Simulation summary

YSc3In4 in I4/mmm by PBEsol => D(E) averaged from about 0.2 eV below to about 0.2 eV above E_F 0.878 states/eV per atom, Voigt–Reuss–Hill shear modulus 35.06 GPa, aggregate Young's modulus Y (VRH) 90.14 GPa, single-crystal elastic constant C11 100.3 GPa, single-crystal elastic constant C12 41.03 GPa, single-crystal elastic constant C13 64.55 GPa
rutile SnO2 in P42/mnm by SCAN => ΔH_f -1.94 eV atom⁻¹ [experiment: formation enthalpy -582.96 kJ/mol]
Br2ClHK4 in P2/m, monoclinic, biaxial ε_∥ = +1.5%, (001) plane by PET-MAD-S 1.6 (machine-learned potential) => mean atomic volume 32.4 Å³/atom
NbF4 in I4/mmm by MS0 => calculated VBM–CBM gap 0.00 eV
KN3 in R-3m by PBEsol => hole effective mass (harmonic mean over directions) 2.208 m_e, Voigt–Reuss–Hill shear modulus 4.79 GPa, aggregate Young's modulus Y (VRH) 13.18 GPa, single-crystal elastic constant C11 21.85 GPa, single-crystal elastic constant C12 9.90 GPa
AlGaSe5 in I-4, tetragonal by HSE06 => maximum zone-centre vibrational frequency of the computational cell 387.6 1/cm, enthalpy of mixing ΔH_mix from the I4/m end members Ga2Se5 and Al2Se5 1.247 meV atom⁻¹
AgMg2PtSb2 in P-4m2, tetragonal by PBEsol => polycrystalline longitudinal elastic wave velocity v_l 4.123 km/s, aggregate shear-wave velocity V_S 2.178 km/s, θ_D from the mean sound velocity 260.6 K
CaF6Ge in Fm-3m, cubic by SevenNet-l3i5+D3(BJ) (machine-learned potential) => minimum optical phonon frequency ω_min at the Γ point (imaginary modes negative) -48.60 1/cm
AgCaP in P63/mmc, hexagonal by r2SCAN => calculated VBM–CBM gap 0.43 eV
Bi4GaIn5P2 in C2, monoclinic, using the In5GaAs2Bi4 cell parameters by PET-OMat-S (machine-learned potential) (remark: without LO-TO splitting) => top zone-centre optical mode 266 1/cm
Bi6WO12 in R-3, +3% shear strain between [1-100] and [11-20] by PBEsol => static dielectric constant ε_0 58.7
CdIn2O6Zn2 in R3m, rhombohedral by r2SCAN => minimum optical phonon frequency ω_min at the Γ point (imaginary modes negative) 42.24 1/cm
As2NbZr in P63mc, hexagonal by PBEsol+DMFT => max. long-lived d moment (PM state) 0.178 μ_B, instantaneous d-shell moment (maximum over sites) 1.773 μ_B, quasiparticle mass enhancement 1/Z 1.108
AuAgCu2 in P4/mmm by HSE06 => minimum optical phonon frequency ω_min at the Γ point (imaginary modes negative) 95.20 1/cm
FePTe in P21/c by mTASK => calculated lowest direct bandgap 1.261 eV
Al4CN2O in I-42m, tetragonal, at 12 gigapascals by PBEsol => mean atomic volume 10.2 Å³/atom
BeS2SeTeZn3 in Pmm2, orthorhombic by r2SCAN => static dielectric constant ε_0 9.4
IrPt in Pm-3m, cubic by PBEsol (remark: without LO-TO splitting) => top zone-centre optical mode 140 1/cm
Al2SiZr in Cmcm, orthorhombic by HSE06 => minimum optical phonon frequency ω_min at the Γ point (imaginary modes negative) 128.3 1/cm
In2Pb2STe4 in R3m, rhombohedral by TASK => calculated VBM–CBM gap 0.00 eV
Bi2In5PSb2 in R3m, rhombohedral by HSE06 => calculated VBM–CBM gap 0.00 eV
LaAgSeS in P3m1 by HSE06 => ΔH_f -1.52 eV atom⁻¹
CaS2Sn in P4/mmm, tetragonal, biaxial ε_∥ = -3%, (001) plane by r2SCAN => ΔE vs. the undeformed cell 22.84 meV atom⁻¹, average in-plane normal stress (+ tensile, − compressive) -5.533 GPa
CrRh4 in I4/m by AM05+SOC => D(E) averaged from about 0.2 eV below to about 0.2 eV above E_F 1.130 states/eV per atom, largest atomic spin magnetic moment 1.916 μ_B, maximum on-site orbital magnetic moment (absolute value) 0.017 μ_B